AuScS2 (P3m1, No. 156) by GGA-PBEsol (remark: doubtful) → hole mass (harmonic mean over directions) 0.433 m_e
FrBiBr6 (R-3) by HSE (remark: doubtful) → hole mass (harmonic mean over directions) 2.918 m_e
ZrCs2Br5Cl (Cm, No. 8) by rMGGAC (remark: doubtful) → hole mass (harmonic mean over directions) 2.297 m_e
KNaGe2H6 (Pm) by SG4 → hole mass (harmonic mean over directions) 1.558 m_e, shear modulus (Hill average) 8.17 GPa, Young's modulus (Hill average) 20.23 GPa, highest zone-centre vibration of the computed cell 1721 cm⁻¹, Poisson's ratio (Hill average) 0.237, longitudinal speed of sound in a polycrystal 3.120 km/s
Au2Sr2AsPO8 (Amm2, No. 38) by GGA-PBEsol → hole mass (harmonic mean over directions) 1.133 m_e, highest zone-centre vibration of the computed cell 990.6 cm⁻¹
NaCa2TaO5 (Immm) by r2SCAN+D3(BJ)-ATM → hole mass (harmonic mean over directions) 1.968 m_e
Ba3B2Hf3O12 (P-62m) by TASK (remark: doubtful) → hole mass (harmonic mean over directions) 2.654 m_e
AlZnSbTe (R3m, No. 160) by TASK → hole mass (harmonic mean over directions) 0.245 m_e
Al8P4As3Sb (P3m1, No. 156) by r²SCAN → hole mass (harmonic mean over directions) 0.293 m_e
HfSn3S3Se5 (P3m1) by SCAN → hole mass (harmonic mean over directions) 0.581 m_e
HgNa2Rb2As2 (R-3m, No. 166) by r²SCAN (remark: doubtful) → hole mass (harmonic mean over directions) 1.090 m_e
GaAgMg2Te4 (I-42m, No. 121) by LDA → hole mass (harmonic mean over directions) 0.284 m_e
InAl4P3Se3 (Pmm2, No. 25) by SCAN+rVV10 → hole mass (harmonic mean over directions) 0.891 m_e
Ga2Al2TeSSe4 (Pm, No. 6) by r2SCAN+D3(BJ) (remark: doubtful) → hole mass (harmonic mean over directions) 0.578 m_e
CdLiKSe2 (P3m1, No. 156) by TM (remark: doubtful: the cell isn't fully relaxed) → hole mass (harmonic mean over directions) 0.539 m_e
GaCsSe2 (C2/c, No. 15) by HSE → hole mass (harmonic mean over directions) 1.495 m_e